Bi2Si3O9 in P6_3/m, no. 176, point defect Hf_Bi, 1/4 substitution by RPBE -> theoretical largest eigenvalue gap in the neighborhood of the Fermi level 1.966 eV, theoretical E_gap (HOMO-LUMO) 0.432 eV
Sc2InAlN4 in I-4m2, Ga substituting for Sc (site 1 of 2), 1 in 8 by r2SCAN meta-GGA -> theoretical largest eigenvalue gap in the neighborhood of the Fermi level 1.940 eV, theoretical E_gap (HOMO-LUMO) 1.940 eV